Crystal; Space group; System; Functional; Remark; Result
La6AlSb2; P-62m; (10-10) surface plane, t_film = 14.7 Å; DFT-r2SCAN; -; surface energy σ 0.77 J/m^2
ScAgF4; P21/c; -; r²SCAN+D3(BJ); doubtful: it includes the strain energy of another functional's geometry; formation energy -3.21 eV atom⁻¹
Ti4NbGe3; I4/mcm; -; DFT-HSE06; -; N(E) within ~0.4 eV of E_F 0.540 states/eV per atom
KNO2; P21/c; (001) surface plane, t_film = 13.4 Å; DFT-r2SCAN; -; EA 2.58 eV
In3AlN3P; Cm; (010) surface plane, t_film = 10.7 Å; DFT-r2SCAN; -; EA 4.11 eV
GaNbO4; I41md; (110) surface plane, t_film = 7.0 Å; DFT-r2SCAN; -; surface energy σ 1.00 J/m^2
Pt4S3Se5; -; N_Se (site 4 of 5) in a sheet, 20% N-doped; DFT-HSE06; -; "calculated largest E_g near the Fermi energy 0.905 eV; calculated gap between the highest occupied and lowest unoccupied levels 0.000 eV"
NiSn2; Pnma; (010) surface, 4.0 Å film; HISS; doubtful: it includes the strain energy of another functional's geometry; surface energy σ 0.90 J/m^2
In3Ga5As8; Fmm2; neutral As vacancy (next to 4 Ga), 32-atom cell, from the pure elements; DFT-PBEsol; -; ΔE_f 2.98 eV
zincblende MgSe; -; -; WC; -; "Hill shear modulus 14.71 GPa; E_Hill 40.03 GPa; C11 58.62 GPa; C12 42.43 GPa; C44 21.93 GPa; Poisson's ratio (Voigt–Reuss–Hill average) 0.360"
Au6Ag2Zn3; C2/m; (100) surface, 4.6 Å film; r²SCAN+SOC; doubtful: it includes the strain energy of another functional's geometry; surface energy σ 1.04 J/m^2
BaCuZn2; R-3m; -; PET-OMAD-S (machine-learned potential); -; B_0 47 GPa